First-principles data

We ran r2SCAN+U on a (100)-oriented surface of CaMoO3 (P2_1/c) (CaO-terminated, with O beneath, from the bulk band edges) and found that its ionization energy is 2.82 eV.

When a (001)-oriented surface of Ca2Al2SiO7 (P2_1) (O-terminated, with CaSiO beneath, from the bulk band edges) is calculated with HSE06 hybrid DFT, the ionization energy is 7.99 eV.

We ran r2SCAN meta-GGA on a (100)-oriented surface of Ca2MgSi2O7 (P-42_1m) (O-terminated, with Ca beneath, from the bulk band edges) and found that its ionization energy is 7.67 eV.

When the (001) surface of C14H10AgN5O3S2 (P2/c) (ending in O over AgNO, from the bulk band edges) is calculated with HSE06 hybrid DFT, the ionization energy is 7.42 eV.

When a (100)-oriented surface of La2HfSe5 (Pnma) (HfSe-terminated, with 2 Se beneath, from the bulk band edges) is calculated with r2SCAN meta-GGA, the ionization energy is 5.49 eV.

When a (100)-oriented surface of YB3O6 (Ibam) (terminated by 2 O, with B beneath, from the bulk band edges) is calculated with r2SCAN meta-GGA, the ionization energy is 6.97 eV.

When a (001)-oriented surface of GdY15O24 (C2) (YO3-terminated, with 2 Y beneath, from the bulk band edges) is calculated with HSE06 hybrid DFT, the ionization energy is 5.78 eV.

We ran HSE06 hybrid DFT on a (131)-oriented surface of Ba5CaTe6 (C2/m) (Te-terminated, with Ba5CaTe4 beneath, from the bulk band edges) and found that its ionization energy is 4.75 eV.